Computed values

formula, space group, system, functional, result, experiment
tetragonal Li₂CaHfF₈, "I4̄, tetragonal", "lithium-site zinc (Zn_Li) (site 2 of 2), 1 out of 4", HSE06, substitution energy 5.12 eV, -
tetragonal calcium fluoride, "P4₂/mnm, tetragonal", -, GAM, shear modulus (Hill average) 23.98 GPa; Young's modulus (Hill average) 64.09 GPa; elastic constant C11 74.36 GPa; elastic constant C12 62.38 GPa; elastic constant C13 47.96 GPa; elastic constant C33 131.0 GPa, "CaF2 (Fm-3m): Young's modulus 99 GPa (Kodak Irtran 3); CaF2 (fluorite, Fm-3m): shear modulus 42.4 GPa (298 K)"
tetragonal copper cadmium germanium selenide, -, "copper-site indium (In_Cu), 1 out of 8", optB88-vdW, computed gap between filled and empty levels 0.000 eV, -
tetragonal Sc₅Bi₄Te, "I4/m, tetragonal", -, r2SCAN+D3(BJ), density of states within about 0.4 eV of the Fermi level 0.351 states/eV per atom, -
Rb2AgAuH6, I4/mmm, "(100) surface, 5.8 Å film", LAK, computed band gap 3.38 eV, -
orthorhombic LiH₂SeI, "Pmma, orthorhombic", "neutral missing iodine atom (v_I), 40-site supercell", PBEsol, net spin moment of the cell 1 μB; largest spin moment on one atom 0.062 μB, -
trigonal Ca₂Cu₃, "P3̄m1, trigonal", "(101̄0) face, 10.6 Å thick film", HSE06, computed band gap 0.00 eV, -
Ru2CoNi2Al3, R3m, "(11-20) surface, 4.1 Å film", PBEsol, magnetic moment 0.35 μB/atom, -